First-principles data

compound & system & functional & remark & result \\
\hline
O-vacancy defect near the interface between Al2SiO5 and GaN(0001) & 1.1 Å into the amorphous Al2SiO5 from interface 2, the N face, (000-1), of GaN against Al2SiO5 & HISS & one site in one model; shallow levels aren't counted; a lower structure may be missing & equilibrium trap charge state with the Fermi level at E_v of GaN 2 e; thermodynamically stable charge state at E_F = E_CBM in GaN 0.00 e \\
a-InGaZnO (In:Ga:Zn = 2:3:1) & Ga atom (bonded to 4 O; 3.99 Å from the defect) at an O vacancy holding one H (charge +1; as H on metal; the missing O was bonded to 1 In and 2 Ga; nearest metals Ga at 1.6 Å, In at 2.5 Å, Ga at 2.8 Å, Ga at 2.8 Å and In at 3.2 Å) & r²SCAN & such values missed their lab check; a learned potential made the glass; includes a lasting rearrangement of the glass & C_Q(⁷¹Ga) 8.5 MHz; quadrupole asymmetry parameter η 0.81 \\